AM05 gives Nb4RuMo3 (#123) an average DOS within approximately ±0.2 eV of the Fermi level of 0.618 states/eV per atom.

r²SCAN gives SrMgZnGa2 (#119) a ΔHf of -0.39 eV per atom.

r²SCAN gives Y2ZnIn (P4/mmm) a lowest optical phonon frequency at Γ (imaginary shown as negative) of 102.7 cm^-1.

PBEsol predicts that RuCu2 (#139) has an average DOS within approximately ±0.2 eV of the Fermi level of 0.802 states/eV per atom, a Fermi-surface average of vF of 4.219 10⁵ m/s, a Drude ħω_p (rms average over x, y and z) of 6.533 eV, a Drude ħω_p (ab-plane component) of 7.491 eV, a ħω_p,c of 3.977 eV and an orientationally averaged ρλ figure of merit of 6.305 10⁻¹⁶ Ω m².

GFN1-xTB (tight binding) predicts that Cu2CaCl4 (P-42m) has a C11 of 21.06 GPa, a C12 of 20.05 GPa, a C13 of 19.56 GPa, a C33 of 37.20 GPa and a C44 of -3.14 GPa.

HSE06 gives Ag2Zn2AlGaTe6 (#1) a calculated minimum direct band gap of 1.151 eV.

r²SCAN+rVV10 predicts that ZrNiAgAl (#187) has an atomic volume of 16.3 Å3/atom.

PET-MAD-S 1.6+D3(BJ) (machine-learned potential) gives KLiSe (#187) an incompressibility of 25 GPa.

SOGGA predicts that yttrium scandate (#161) has a ΔHf of -3.57 eV per atom.

HSE06+BSE predicts that Cs2AgAlCl6 (#225) has a lowest direct exciton binding energy of 0.833 eV and a n(589 nm) with excitonic effects of 1.908.

PBEsol predicts that Cs3KAg2P2 (#6) (remark: without LO-TO splitting) has an ω_max(Γ) of 293 cm^-1.

N12 gives CaLuCo2Ge2 (#12) an atomic volume of 17.3 Å3/atom.

SevenNet-0 (machine-learned potential) gives CaBiO2Cl (P21/m) an atomic volume of 20.5 Å3/atom.

HSE06+D3 gives GaOF (R3m) (at 6 GPa) a density of 5.511 g/cc, a ⟨dNN⟩ of 1.939 angstrom and an average O-site bond length (3 nearest neighbors) of 1.852 angstrom.

BLYP+U predicts that InScCu2O2Te2 (P4mm) has an average DOS within approximately ±0.2 eV of the Fermi level of 0.327 states/eV per atom.

PBEsol predicts that Mg4SSe2Te (#115) has a ΔHf of -1.15 eV per atom.